one-shot HSE06 on r2SCAN+rVV10 orbitals and geometries predicts that a free-standing (-111) film of 5 cation layers cut from monoclinic (P21/c) HfO2 (with 2 H2O taken up on each face per 44 Å² cell) (remark: this method missed its lab check; sensitive to the arrangement of H; the k-mesh can miss a band edge) has an ionization energy (IE) from the bulk VBM to the mean vacuum level of the two faces of 7.28 eV. HSE06 on r2SCAN+rVV10 geometries predicts that a freestanding (111)-oriented monoclinic ZrO₂ (P21/c) thin film with a thickness of 3 cation layers (4 H₂O adsorbed on each surface per 49 Å² cell) (remark: not checked against measurements; sensitive to the arrangement of H; the k-mesh can miss a band edge) has an average ionization potential of the two surfaces of 7.13 eV, an electron affinity averaged over both surfaces of 1.50 eV and a computed electronic band gap (counting any surface states) of 5.64 eV. r2SCAN+rVV10 gives a freestanding (111)-oriented monoclinic Hf₀.₅Zr₀.₅O₂ (P21/c) thin film with a thickness of 8 cation layers (ordering: alternating Hf/Zr planes, in-plane lattice: relaxed, areas: as cut, adsorbates: none) (remark: not checked against measurements; the k-mesh can miss a band edge) an ionization energy of the surface with the higher vacuum level of 7.20 eV, an ionization potential (IP) at the face with the lower vacuum level of 7.17 eV, an E_EA on the high-vacuum-level side of the film of 3.02 eV, a depth of the conduction band minimum below the lower of the two surface vacuum levels of 2.99 eV and a computed electronic band gap (counting any surface states) of 4.18 eV. one-shot HSE06 on r2SCAN+rVV10 orbitals and geometries predicts that a (110)-cut slab of B1-MgO (Fm-3m) with 10 cationic layers and vacuum on both sides (-2% in-plane biaxial strain, unpassivated) (remark: this method missed its lab check; the k-mesh can miss a band edge) has an ionization energy (IE) from the bulk VBM to the mean vacuum level of the two faces of 6.44 eV. r2SCAN+rVV10 predicts that a free-standing (001) film of 7 cation layers cut from α-PbO2-type (Pbcn) SnO2 (indexed on a 4.7 × 5.7 × 5.2 Å cell, bare) (remark: not checked against measurements; the k-mesh can miss a band edge) has an average ionization potential of the two surfaces of 7.55 eV, an electron affinity averaged over both surfaces of 6.38 eV and a computed electronic band gap (counting any surface states) of 1.17 eV. one-shot HSE06 on r2SCAN+rVV10 orbitals and geometries predicts that the 2-cation-layer unsupported (101) slab of anatase TiO₂ (space group I41/amd) (adsorbate-free) (remark: this method missed its lab check; the k-mesh can miss a band edge) has an ionization energy (IE) from the bulk VBM to the mean vacuum level of the two faces of 8.22 eV. HSE06 on r2SCAN+rVV10 geometries gives a (100)-cut slab of B1-AlN (Fm-3m) with 6 cationic layers and vacuum on both sides (adsorbate-free) (remark: not checked against measurements; the k-mesh can miss a band edge) an average ionization potential of the two surfaces of 5.37 eV, an electron affinity averaged over both surfaces of 1.00 eV and a computed electronic band gap (counting any surface states) of 4.36 eV. one-shot HSE06 on r2SCAN+rVV10 orbitals and geometries predicts that a freestanding (100)-oriented film of θ-phase Al₂O₃ (C2/m, 6 cation layers thick) (indexed with a = 11.8 Å, b = 2.9 Å, c = 5.6 Å, (2×1) slab, each surface with 1 adsorbed NH₃ per 33 Å²) (remark: not checked against measurements; sensitive to the arrangement of H; the k-mesh can miss a band edge) has an average ionization potential of the two surfaces of 5.28 eV.